## gaseous SbH2(SiMe3)⁺, doublet, cation of: dihydrido(trimethylsilyl)antimony
ωB97X-D3(BJ) results
E_ZPE: 3.409 eV